Simulation summary

Formula  Space group  Case  Theory  Remark  Result
N6Nb5Ta  Cm  +3% equibiaxial strain in (001)  SCAN  -  density of states within about 0.4 eV of the Fermi level 0.188 states/eV per atom
HfO8Ti2W  Pmm2  +1.5% equibiaxial strain in (001)  DFT (PBEsol)  -  density of states within about 0.4 eV of the Fermi level 0.147 states/eV per atom; energy relative to the unstrained cell 4.008 meV/atom; mean in-plane stress, positive in tension 2.455 GPa
NbS3TeW  P-6m2  -  RPBE  doubtful  density of states within about 0.4 eV of the Fermi level 0.394 states/eV per atom
HfMo3N6W2  P-3m1  P = 4 GPa  DFT (PBEsol)  -  density of states within about 0.4 eV of the Fermi level 0.387 states/eV per atom
Cl6PbSn  Pmma  -  rVV10  doubtful  density of states within about 0.4 eV of the Fermi level 0.604 states/eV per atom
ZrTi2Mo3N6  P3m1  -  DFT (PBE)  -  density of states within about 0.4 eV of the Fermi level 0.528 states/eV per atom
beta-Fe2O5P  -  -  DFT (PBEsol)  doubtful  density of states within about 0.4 eV of the Fermi level 0.295 states/eV per atom
Hf5N6Nb  P-3m1  -  DFT-LDA  -  density of states within about 0.4 eV of the Fermi level 0.304 states/eV per atom
Mo5N8Ti3  Pmm2  under uniaxial strain of +3% in the [001] direction  DFT (PBE)  -  density of states within about 0.4 eV of the Fermi level 0.347 states/eV per atom; energy relative to the unstrained cell 12.66 meV/atom; uniaxial stress, positive in tension 13.56 GPa
V4Ni4PbSi3  P-43m  -  DFT-LDA  -  density of states within about 0.4 eV of the Fermi level 0.969 states/eV per atom; spin polarisation near the Fermi level 65.80 %; largest spin moment on one atom 1.043 μB
N6SnTi5  C2/m  +3% equibiaxial strain in (001)  r2SCAN meta-GGA  -  density of states within about 0.4 eV of the Fermi level 0.516 states/eV per atom
NiSc3Si3  C2/m  -  DFT (PBE)  -  density of states within about 0.4 eV of the Fermi level 0.574 states/eV per atom
Li2MnO8Ta3  R3m  under uniaxial strain of +1% in the [0001] direction  DFT (PBE)  -  density of states within about 0.4 eV of the Fermi level 0.292 states/eV per atom; spin polarisation near the Fermi level 5.95 %; largest spin moment on one atom 4.419 μB; energy relative to the unstrained cell 0.409 meV/atom; uniaxial stress, positive in tension 1.160 GPa
Nb4S3Se5  P3m1  -  DFT (PBE)  doubtful: the average over energy may be far from the value at the Fermi level itself, and can even change the other way  density of states within about 0.4 eV of the Fermi level 0.703 states/eV per atom
S8Ti5Tl  C2/m  -2.4% equibiaxial strain in (001)  r2SCAN meta-GGA  -  density of states within about 0.4 eV of the Fermi level 0.561 states/eV per atom; energy relative to the unstrained cell 9.774 meV/atom; mean in-plane stress, positive in tension -3.494 GPa
CoFe9PdPt  Pm  under uniaxial strain of +0.8% in the [001] direction  DFT (PBEsol)  -  density of states within about 0.4 eV of the Fermi level 0.845 states/eV per atom; spin polarisation near the Fermi level -41.73 %; largest spin moment on one atom 2.747 μB; energy relative to the unstrained cell 0.302 meV/atom; uniaxial stress, positive in tension 1.075 GPa
CNZr2  P4/mmm  ordered P4/mmm structure with 22% unlike-atom pairs  DFT-LDA  -  density of states within about 0.4 eV of the Fermi level 0.260 states/eV per atom
TaMn2  P63/mmc  +0.8% biaxial strain in the (0001) plane  DFT-LDA  -  density of states within about 0.4 eV of the Fermi level 1.453 states/eV per atom
GaPt8SbSc2  R3m  P = 3 GPa  DFT (PBEsol)  -  density of states within about 0.4 eV of the Fermi level 0.458 states/eV per atom
Pt3SSe7Ti  Pm  P = 3 GPa  r²SCAN+D3(BJ)  doubtful  density of states within about 0.4 eV of the Fermi level 0.205 states/eV per atom
G-phase Ge7Ni16Ti6  -  +2.4% equibiaxial strain in (110)  DFT (PBEsol)  -  density of states within about 0.4 eV of the Fermi level 0.730 states/eV per atom; energy relative to the unstrained cell 13.81 meV/atom; mean in-plane stress, positive in tension 7.101 GPa
Fe2InO4  R-3m  non-spin-polarized  DFT (PBEsol)  -  density of states within about 0.4 eV of the Fermi level 0.868 states/eV per atom
PbRuS4  Cmmm  -  vdW-DF-cx  -  density of states within about 0.4 eV of the Fermi level 0.998 states/eV per atom; largest spin moment on one atom 0.001 μB
SnTe2  Pa-3  -  DFT-LDA  -  density of states within about 0.4 eV of the Fermi level 0.450 states/eV per atom